DFT results

a bilayer of α-In2Se3-type In2Te3 (fourfold side down) with its upper layer shifted 7/12 of the cell's long diagonal from AbBcA AbBcA stacking, sites lettered from the bottom, anions in capitals, AbBcA BcCaB is at 1/3 by r²SCAN+rVV10 (remark: not checked against measurements; rough, as the gap is nearly or fully closed; a layer's own planes slip at some shifts, so it may keep its form only by symmetry) -> stacking energy relative to AbBcA BcCaB 18.76 meV per unit cell, interlayer distance between facing atomic planes 3.414 Å, electrostatic potential difference (vacuum above minus vacuum below) -1842.2 mV